Simulation summary

Task: estimate the vdW-DF-cx result for a slab model of the (001) surface of LaRuIn4 (with a thickness of about 15 Å, orientation given in the ordered crystal's own axes).
Answer: electron work function 3.5 eV

Q: What does rMGGAC give for a slab model of the (110) surface of WRh (slab thickness ca. 8 Å, Miller indices {100} referred to the underlying cubic lattice)?
A: The electron work function is 4.6 eV.

Task: estimate the r2SCAN+SOC result for the (100) surface of SrAu2Al2 in P4/nmm (8.9 Å film).
Answer: electron work function 3.7 eV

Q: What does HSE06 give for the (100) surface of CaCo2Si2N in I4/mmm (d_slab = 7.4 Å)?
A: The electron work function is 4.3 eV.

Q: What does r²SCAN give for the (010) surface of Sr4Cu2Al3 in C2/m (d_slab = 8.0 Å)?
A: The electron work function is 2.5 eV.

Q: What does rev-vdW-DF2 give for the (110) surface of CaNbRh2 in P4/mmm (d_slab = 6.7 Å)?
A: The electron work function is 3.8 eV.

Task: estimate the BEEF-vdW result for the (10-10) surface of Sc2AuAl3 in P6_3/mmc (d_slab = 13.9 Å).
Answer: electron work function 3.8 eV

Task: estimate the PBEsol result for the (100) surface of LuMn2Ge2 in I4/mmm (3.8 Å film).
Answer: electron work function 4.5 eV

Task: estimate the vdW-DF-C09 result for a two-dimensional crystal of Hf2VSnS8 in P2/m (layer number N = 1).
Answer: electron work function 6.0 eV

Q: What does SG4 give for the (11-20) surface of TiCu2Al4 in R3m (d_slab = 5.6 Å)?
A: The electron work function is 4.0 eV.

Q: What does TM give for the (0001) surface of RhZn2Ga in P6_3/mmc (d_slab = 15.8 Å)?
A: The electron work function is 4.2 eV.

Q: What does HSE06 give for the (110) surface of TiVRhGa in F-43m (d_slab = 8.6 Å) (remark: doubtful: this k-mesh is coarse for a metal)?
A: The electron work function is 4.4 eV.

Task: estimate the HSE06 result for the (11-20) surface of Co4ZnGa3 in R-3m (8.0 Å film) (remark: doubtful: the cells may be in different spin or electronic states, so their differences needn't come from the stated change).
Answer: electron work function 4.7 eV

Task: estimate the vdW-DF3-opt1 result for the (101) surface of Pd4Te in P-42_1c (d_slab = 7.9 Å).
Answer: electron work function 4.7 eV

Task: estimate the LDA result for the (101) surface of La2Sb in P4/nmm (d_slab = 4.1 Å).
Answer: electron work function 2.9 eV

Q: What does HSE06 give for the (100) surface of CoPt2 in I4/mmm (d_slab = 4.0 Å)?
A: The electron work function is 4.5 eV.

Q: What does r2SCAN-L give for the (100) surface of HfGa2 in Cmmm (7.9 Å film)?
A: The electron work function is 4.2 eV.

Task: estimate the HSE06 result for the (110) surface of ZrCoNiSn in F-43m (d_slab = 11.0 Å).
Answer: electron work function 3.9 eV

Q: What does HSE06 give for the (11-20) surface of BaSrCuGe in R3m (d_slab = 10.8 Å)?
A: The electron work function is 2.7 eV.

Task: estimate the r2SCAN+rVV10 result for the (10-10) surface of Pt2NiAl4 in R-3m (d_slab = 4.8 Å).
Answer: electron work function 4.5 eV

Q: What does HSE06 give for the (11-20) surface of Sr4Te3 in R-3m (d_slab = 11.5 Å)?
A: The electron work function is 2.5 eV.

Q: What does PBEsol+SOC give for the (100) surface of PrCu2Sn2 in P4/nmm (d_slab = 6.6 Å)?
A: The electron work function is 3.8 eV.

Q: What does r²SCAN give for the (110) surface of MnFe3Ni in I4mm (d_slab = 9.8 Å)?
A: The electron work function is 4.4 eV.

Q: What does PBEsol give for the (11-20) surface of PtBi2Se in R-3m (d_slab = 7.9 Å)?
A: The electron work function is 4.4 eV.